{"compound": "OH-covered a-SiO2 with 4.1 OH nm⁻²", "system": "reaction O-H* + SiH4 → O-SiH3* + H2 (first ligand exchange), 1.45 nm² slab cell", "method": "transition-state theory on HSE06-D3(BJ)//r²SCAN+rVV10", "remark": "r2SCAN+rVV10 missed its lab check on barriers; one patch of a glass that a learned potential made", "lg(k/s⁻¹), adsorbed state → TS, at 300 °C": -2.1, "lg(k/s⁻¹), adsorbed state → TS, at 400 °C": -0.2}
{"compound": "Si(001)-(2×1) with all other surface sites capped by Cl", "system": "reaction SiCl2(g) → SiCl2* (addition to dangling bonds; the Si atom bridges the two sites) at the two atoms of one dimer (bare Si and bare Si), 2.36 nm² slab cell", "method": "transition-state theory on RPBE//r²SCAN+rVV10", "remark": "r2SCAN+rVV10 missed its lab check on barriers; a barrierless path may exist; a lower path may exist; the saddle may be that of another motion", "lg(k/s⁻¹), adsorbed state → TS, at 400 °C": 11.9, "lg(k/s⁻¹), adsorbed state → TS, at 600 °C": 12.2, "lg(k/s⁻¹), adsorbed state → TS, at 800 °C": 12.3, "lg(k/s⁻¹), adsorbed state → TS, at 1000 °C": 12.4}